Computed values

third transition state in the aqueous oxidation of the In-P bond of In(OH)2(H2O)-PH2 (a cluster model of InP) by HO2⁻, 3 further explicit waters, etchant at 1 mol/L, multistep oxidation; at this point: In-P breaks and H transfer by ωB97M-V/SMD//B3LYP-D4 -> In-P Wiberg bond order (bond to the leaving group) 0.41, intrinsic atomic orbital charge on the central In 1.41 e, intrinsic atomic orbital charge on the leaving P 0.69 e